PW91 predicts that NbZr2Hf2N5 (I4/mmm, No. 139) (at 10 GPa) has a computed band gap of 0.0 eV.
B3LYP predicts that MoTiCaO6 (P312, No. 149) has a computed smallest direct gap of 4.475 eV.
DFT (PBEsol) gives Hf2Au (I4/mmm) a density of states within about 0.2 eV of the Fermi level of 0.361 states/eV per atom and a mean Fermi velocity of 4.939 10⁵ m/s.
PET-MAD-S 1.6 (machine-learned potential) gives AlCuTi2 (Pmmm, No. 47) a shear modulus (Hill average) of 58.05 GPa, a Young's modulus (Hill average) of 149.2 GPa, a Poisson's ratio (Hill average) of 0.285, a longitudinal speed of sound in a polycrystal of 6.095 km/s, a transverse speed of sound in a polycrystal of 3.341 km/s and an elastic Debye temperature of 451.0 K.